GFN1-xTB (tight binding) run on Ga2AlAs3 [I-4m2], -1.2% biaxial strain in the (001) plane (remark: without LO-TO splitting) finished: top zone-centre optical mode = 343 1/cm
GGA-PBEsol run on cubic Ag3 H1 Se1 [Pm-3m] (remark: without LO-TO splitting) finished: top zone-centre optical mode = 424 1/cm
GGA-PBEsol run on tetragonal Co4 Si5 Ta1 [P4/mmm] (remark: without LO-TO splitting) finished: top zone-centre optical mode = 427 1/cm
SevenNet-0 (machine-learned potential) run on monoclinic Al9 Cu2 [P21/c] (remark: without LO-TO splitting) finished: top zone-centre optical mode = 327 1/cm